Crystal  System  Functional  Remark  Result
InGaZnO4 in a low-density amorphous state at 5.24 g/cm³  O atom (neighbours Ga at 1.85 Å (which has 4 O), Ga at 1.93 Å (5 O), Zn at 2.12 Å (4 O), In at 2.25 Å (6 O); 3.6 Å from the defect) at an O vacancy (charge 0; the missing O was bonded to 2 In and 1 Ga; nearest metals In at 1.7 Å, In at 1.8 Å, Ga at 2.2 Å, Ga at 2.9 Å and In at 3.4 Å)  r2SCAN ΔSCF  not checked against measurements; a learned potential made the glass  O 1s core-level shift (CLS) from the mean O binding energy in the pristine film -0.03 eV
TiN(001)/a-HfO2/TiN(001) stack with 5.2 extra O atoms per nm²  O atom (bonded to 1 Ti at 1.83 Å and 2 Hf at 2.07 to 2.10 Å; 2.8 Å from the defect's centre; 1.8 Å into the amorphous HfO2 from the electrode's outer plane) at interstitial O (1.8 Å into the amorphous HfO2 from the electrode's outer plane) in a stack  r2SCAN ΔSCF  atoms' shifts narrowly missed their lab check; one small model of the interface; the stack has a lower, rebuilt form; includes a wider rearrangement of the stack; atoms move off their sites; the shift's zero is unsure by a few tenths of an eV  O 1s core-level shift (CLS) referenced to the average binding energy 3 to 5.5 Å from the metal in amorphous HfO2 with the defect absent -0.39 eV
α-cristobalite SiO2(101) surface with 2.4 OSi(CH3)3 and 2.4 OH groups per nm²  O atom (in O3; bonded to O, and to Si of the surface) of reacted O3 (turned into CH3O3 (with CH3 from the slab, on Si)), areal coverage of 0.61 per square nanometer  r2SCAN ΔSCF on r2SCAN+rVV10 geometries  not checked against measurements; one of several forms of this termination; other products may be lower; less sure, as electrons probably drifted into a level that the hole pulls down  BE(O 1s) − BE(O 1s, O bonded to O in O3 gas) -4.07 eV; ΔBE_final-state(O 1s) relative to O bonded to O in O3(g) -1.86 eV
a-InGaZnO (In:Ga:Zn = 2:1:1)  O atom (of a hydroxyl; neighbours Zn at 2.02 Å (which has 4 O), Zn at 2.09 Å (5 O), In at 2.17 Å (6 O); H at 0.996 Å; 1.0 Å from the defect) at interstitial H (charge +1; as a hydroxyl; nearest metals Zn at 2.4 Å, In at 2.6 Å, Zn at 2.6 Å, Ga at 2.7 Å and In at 2.8 Å)  LAK ΔSCF on r2SCAN geometries  a learned potential made the glass; includes a lasting rearrangement of the glass; without the cell's charged background, about 0.2 eV higher per unit of positive charge  O 1s core-level shift (CLS) from the mean O binding energy in the pristine film 1.13 eV
bare monoclinic HfO2(001)  O atom (bonded to C, and to Hf of the surface; accepting an H bond from O) of intact adsorbed acetylacetone (enol), coverage 0.95 per nm²  PBEsol ΔSCF on r2SCAN+rVV10 geometries  not checked against measurements; the surface is metastable, as it has a lower form; at best metastable, as a reacted form is lower; a bond of the surface opens  chemical shift ΔE_b of the O 1s photoelectron line against C-bonded O in acetylacetone vapour 0.18 eV
bare AlN(10-10)  O atom (bonded to H and C; donating an H bond to N) of intact adsorbed HCOOH, coverage 1.08 per nm²  HSE06 ΔSCF on r2SCAN+rVV10 geometries  not checked against measurements; at best metastable, as a reacted form is lower  XPS chemical shift of O 1s vs. O bonded to H and C in the free HCOOH molecule -4.01 eV
HfO2/SiO2 on Si(001) (model 2)  O atom (bonded to 2 Si at 1.64 to 1.65 Å with an angle of 149°; 1.7 Å from the defect's centre; at the Si/SiO2 interface at the channel's upper face) at a Si dangling bond (backed by two Si and one O) (charge 0; spin moment 1 μB; 0.6 Å into the Si from the Si/SiO2 interface at the channel's upper face) in a stack  r2SCAN ΔSCF on HSE06 geometries  atoms' shifts narrowly missed their lab check; one small model of the interface; the mean of any spin-split line  O 1s XPS chemical shift from the mean line inside the amorphous SiO2 on the top face of the channel in the defect-free stack -1.25 eV
amorphous Al2O3 film on amorphous InGaZn4O7  O atom (bonded to 1 Al at 1.84 Å, 1 Zn at 2.04 Å and 2 In at 2.23 to 2.49 Å; 3.9 Å from the defect's centre; 0.2 Å into the amorphous InGaZn4O7 from the interface) at an O vacancy with added 2 F (charge 0; 0.9 Å into the amorphous Al2O3 from the interface) in a stack  PBEsol ΔSCF on HSE06 geometries  atoms' shifts narrowly missed their lab check; one small model of the interface  O 1s chemical shift from the average binding energy in the bulk-like region of the amorphous InGaZn4O7 in the absence of the defect 0.30 eV; oxygen 1s chemical shift excluding final-state screening, referred to the average photoemission line inside the amorphous InGaZn4O7 film without the defect 0.09 eV; core-hole screening part of the oxygen 1s XPS peak shift from the mean position inside the defect-free amorphous InGaZn4O7 layer 0.21 eV
monoclinic HfO2(010) between Mo(110) electrodes  O atom (bonded to 2 Hf at 2.09 to 2.72 Å and 3 Mo at 2.12 to 2.16 Å; 1.4 Å outside the electrode's outer plane) in a stack  PBEsol ΔSCF on r2SCAN geometries  atoms' shifts narrowly missed their lab check; one small model of the interface; the shift's zero is unsure by a few tenths of an eV  O 1s core-level shift with respect to the mean binding energy 3–5.5 Å from the metal in m-HfO2(010) 0.20 eV; initial-state contribution to the O 1s core-level shift relative to the mean line position 3 to 5.5 Å from the metal in monoclinic HfO2(010) 1.00 eV; O 1s core-level shift (CLS), final-state part only, relative to the mean BE 3–5.5 Å from the metal in the monoclinic HfO2(010) layer -0.80 eV
hafnon (HfSiO4)  nitrogen-vacancy pair (N_O–V_O), charge -1, atom: O with 1 Si at 1.64 Å and 2 Hf at 2.08 to 2.29 Å, 2.5 Å from the defect  PBEsol ΔSCF on r2SCAN geometries  such values missed their lab check  O 1s core-electron binding energy shift (ΔCEBE) relative to the pristine lattice -0.64 eV
a-InGaZnO (In:Ga:Zn = 4:1:1)  O atom (neighbours In at 2.06 Å (which has 4 O), Ga at 2.14 Å (5 O), In at 2.19 Å (5 O), Zn at 2.28 Å (5 O); 2.59 Å from the defect) at an O vacancy (charge +2; the missing O was bonded to 3 In and 1 Ga; nearest metals In at 2.2 Å, In at 2.4 Å, Ga at 2.6 Å, In at 2.8 Å and In at 3.8 Å)  HSE06 ΔSCF on r2SCAN geometries  not checked against measurements; a learned potential made the glass; without the cell's charged background, about 0.2 eV higher per unit of positive charge  O 1s core-level shift (CLS) from the mean O binding energy in the pristine film 0.76 eV
amorphous Al2O3 on amorphous SiO2  O atom (bonded to 1 Si at 1.64 Å and 1 Al at 1.68 Å with an angle of 129°; 3.5 Å from the defect's centre; 0.7 Å into the amorphous SiO2 from the interface) at interstitial H (charge +1; 1.5 Å into the amorphous SiO2 from the interface) in a stack  PBEsol ΔSCF on HSE06 geometries  atoms' shifts narrowly missed their lab check; one small model of the interface; includes a wider rearrangement of the stack; includes this model's interface dipole; not converged with the cell's size  O 1s chemical shift from the average binding energy in the bulk-like region of the amorphous Al2O3 in the absence of the defect 0.25 eV; oxygen 1s chemical shift excluding final-state screening, referred to the average photoemission line inside the amorphous Al2O3 film without the defect -0.02 eV
o-phase Hf0.5Zr0.5O2(100) on an amorphous SiO2 layer  O atom (bonded to 2 Zr at 2.10 to 2.20 Å and 2 Hf at 2.28 to 2.42 Å; 2.1 Å from the defect's centre; 2.5 Å into the orthorhombic Hf0.5Zr0.5O2 from the interface) at an O vacancy (charge +2; 3.0 Å into the orthorhombic Hf0.5Zr0.5O2 from the interface) in a stack  PBEsol ΔSCF on HSE06 geometries  atoms' shifts narrowly missed their lab check; one small model of the interface; the alloy is an ordered stand-in  ΔE_B(O 1s) relative to the same atom in the defect-free system 0.33 eV; initial-state term of ΔE_B(O 1s) relative to the same atom in the defect-free model 0.49 eV; O 1s chemical shift due to final-state effects, relative to the same atom in the defect-free system -0.16 eV
amorphous Ga-Zn-O with Ga:Zn = 2:1  O atom (of those within 4 Å) whose 1s level changes most at an O vacancy holding one H (charge +1)  LAK ΔSCF on r2SCAN geometries  not checked against measurements; a learned potential made the glass; without the cell's charged background, about 0.2 eV higher per unit of positive charge; some sites include a lasting rearrangement of the glass  O 1s core-level shift (CLS) averaged over 6 sites and referenced to the mean O binding energy in the defect-free film 0.39 eV; XPS binding-energy shift of O 1s from the oxygen average in the defect-free film (lowest value among 6 sites) -0.68 eV; O 1s BE shift vs. the defect-free film's O mean (highest of 6 sites) 1.19 eV
amorphous In-Ga-O with In:Ga = 1:1  O atom (neighbours Ga at 1.81 Å (which has 4 O), In at 2.11 Å (5 O), In at 2.16 Å (5 O); 2.61 Å from the defect) at an O vacancy holding one H (charge +1; as H on metal; the missing O was bonded to 1 In and 3 Ga; nearest metals Ga at 1.8 Å, In at 2.0 Å, Ga at 2.5 Å, Ga at 2.7 Å and Ga at 3.0 Å)  r2SCAN ΔSCF  not checked against measurements; a learned potential made the glass; without the cell's charged background, about 0.2 eV higher per unit of positive charge  O 1s core-level shift (CLS) from the mean O binding energy in the pristine film 0.00 eV
GeO2/Ge(110) interface  O atom (bonded to 2 Ge at 1.74 Å with an angle of 125°; 5.1 Å into the amorphous GeO2 from the interface) in a stack  PBEsol ΔSCF on HSE06 geometries  atoms' shifts narrowly missed their lab check; one small model of the interface  O 1s binding energy shift relative to the average inside the amorphous GeO2 0.08 eV; initial-state contribution to the O 1s core-level shift relative to the mean line inside the amorphous GeO2 0.11 eV; electronic relaxation contribution to the O 1s BE shift from the average over interior oxygen atoms of the amorphous GeO2 -0.03 eV
amorphous HfO2 on amorphous Al2O3  O atom (bonded to 1 Al at 1.80 Å and 2 Hf at 2.01 to 2.27 Å; 4.9 Å from the defect's centre; 1.6 Å into the amorphous HfO2 from the interface) at an O vacancy (charge 0; 1.0 Å into the amorphous Al2O3 from the interface) in a stack  PBEsol ΔSCF on HSE06 geometries  atoms' shifts narrowly missed their lab check; one small model of the interface  O 1s chemical shift from the average binding energy in the bulk-like region of the amorphous HfO2 in the absence of the defect 0.03 eV; oxygen 1s chemical shift excluding final-state screening, referred to the average photoemission line inside the amorphous HfO2 film without the defect -0.19 eV; core-hole screening part of the oxygen 1s XPS peak shift from the mean position inside the defect-free amorphous HfO2 layer 0.22 eV
bare, unpassivated (110) NiAl  O atom (in OH; bonded to H, and to Al and Ni of the surface; donating an H bond to O) of reacted acetic acid (split into C2H3O (on Al and Ni) and OH (on Al and Ni)), areal coverage of 1.08 per square nanometer  RPBE ΔSCF on r2SCAN+rVV10 geometries  not checked against measurements; other products may be lower  XPS chemical shift of O 1s vs. O bonded to H and C in the free AcOH molecule, corrected by adding the adsorbate-free surface's work function -4.11 eV
amorphous In-Ga-Zn oxide (In:Ga:Zn = 3:1:1)  O atom (of a hydroxyl; neighbours In at 2.16 Å (which has 5 O), In at 2.27 Å (6 O); H at 0.980 Å; 0.98 Å from the defect) at interstitial H (charge -1; as a hydroxyl; nearest metals In at 2.7 Å, In at 2.7 Å, In at 2.9 Å, In at 3.0 Å and Ga at 3.0 Å)  HSE06 ΔSCF on r2SCAN geometries  a learned potential made the glass; metals trap two of the electrons, and in HSE06 such forms are almost never as stable as charge +1; without the cell's charged background, about 0.2 eV higher per unit of positive charge  O 1s core-level shift (CLS) from the mean O binding energy in the pristine film 1.19 eV
a-InGaZnO (In:Ga:Zn = 1:3:6)  O atom (neighbours Zn at 1.97 Å (which has 4 O), Zn at 2.01 Å (5 O), Zn at 2.05 Å (5 O), In at 2.10 Å (6 O)), melt-quench model no. 1, without defects  HSE06 ΔSCF on r2SCAN geometries  not checked against measurements; a learned potential made the glass  O 1s core-level shift (CLS) from the mean O binding energy in the pristine film -0.38 eV
amorphous In-Ga-O with In:Ga = 1:2  O atom (neighbours Ga at 1.83 Å (which has 4 O), In at 2.08 Å (5 O), In at 2.08 Å (4 O); 2.09 Å from the defect) at an O vacancy holding one H (charge +1; as H on metal; the missing O was bonded to 4 In; nearest metals In at 2.1 Å, In at 2.2 Å, In at 2.3 Å, Ga at 3.3 Å and In at 3.6 Å)  HSE06 ΔSCF on r2SCAN geometries  not checked against measurements; a learned potential made the glass; without the cell's charged background, about 0.2 eV higher per unit of positive charge  O 1s core-level shift (CLS) from the mean O binding energy in the pristine film -0.07 eV
sapphire (Al2O3)  carbon-vacancy pair (C_O–V_O), charge 0, atom: O with 4 Al at 1.78 to 2.15 Å, 2.6 Å from the defect  r2SCAN ΔSCF  such values missed their lab check  O 1s core-electron binding energy shift (ΔCEBE) relative to the pristine lattice -0.98 eV; initial-state term of ΔE_B(O 1s) (defective minus perfect crystal) -0.77 eV; final-state contribution to the O 1s core-level shift relative to the perfect crystal -0.21 eV
SiO2/Si(111) interface  O atom (bonded to 2 Si at 1.62 to 1.64 Å with an angle of 148°; 4.3 Å from the defect's centre; 1.0 Å into the amorphous SiO2 from the interface) at interstitial H (charge +1; 2.6 Å into the Si from the interface) in a stack  r2SCAN ΔSCF on HSE06 geometries  atoms' shifts narrowly missed their lab check; one small model of the interface  ΔE_B(O 1s) relative to the same atom in the defect-free system 0.34 eV
bare (100)-oriented silicon surface with asymmetric dimers in a primitive (2×2) pattern  O atom (bonded to C and Ti; one of 2 alike) of intact adsorbed Ti(OMe)4, areal coverage of 0.85 per square nanometer  r2SCAN ΔSCF on r2SCAN+rVV10 geometries  not checked against measurements; less sure, as electrons probably drifted into a level that the hole pulls down  core-level O 1s binding-energy shift (relative to O bonded to C and Ti in gaseous Ti(OMe)4) -0.14 eV; final-state (screening) part of the O 1s shift (relative to O bonded to C and Ti in gaseous Ti(OMe)4) -2.07 eV